First-principles data

compound; space group; theory; result
Ti2NiSi2; P4/mbm; SevenNet-0 (machine-learned potential); bulk modulus B0 183 GPa
tetragonal zirconium platinum oxide (ZrPtO4); I41md, No. 109; SCAN; effective mass of electrons 1.13 m_e